Within PBEsol ΔSCF on r2SCAN+rVV10 geometries, a surface Ge atom (bonded to 3 Ge, and to O of the adsorbate; 0.7 Å below the adsorbate-free surface's top heavy atom) beside intact adsorbed AlMe2(OiPr) on adsorbate-free Ge(100) with buckled Ge-Ge dimers in a p(2×2) arrangement (adsorbate coverage of 0.78 per nm²) (remark: its lab check passed, but had no case like this; a 3p hole stands in for the 3d one) is found to have a Ge 3d5/2 core ionization energy (relative to the vacuum level of the surface with no adsorbate, calibrated using one experimental peak) of 34.15 eV and a germanium 3d5/2 core-electron binding energy shift (ΔCEBE) from the same level in the substrate of 0.33 eV.